Computed values

[HSE06] hexagonal LaO6SbSi (P-6c2): calculated direct band gap = 5.98 eV
[r²SCAN] hexagonal titanium silicide (Ti3Si) (P63/mmc): ΔH_f = -0.47 eV/atom
[r2SCAN+U] orthorhombic cesium nickel oxide (Cs2NiO3) (Cmcm): theoretical density = 4.64 g/cm³, decomposition energy (negative if stable) = 99 meV/atom
[r²SCAN] orthorhombic CdGeIn2N4 (Cmc21): volume per atom = 14.3 A^3/atom
[HSEsol] orthorhombic CsCuSe4TiZn (Ama2): ΔH_f = -1.09 eV/atom
[r²SCAN] orthorhombic B2O5Ti(100) (Amm2): ionization potential (IP) = 8.05 eV
[r2SCAN+U] orthorhombic bismuth manganese tin oxide (BiMnSnO5) (Pbam): ΔH_f = -1.78 eV/atom
[AMSET (on r2SCAN's bands)] monoclinic InSbSe (P2/m), wavelength: 980, thickness: 1000, diameter: 20, bias: 1, gap: HSE06, bands: semilocal: electron mobility in the photodiode = 327.3 cm²/(V s), mobility μ_p of holes in the photodiode material = 22.5 cm²/(V s)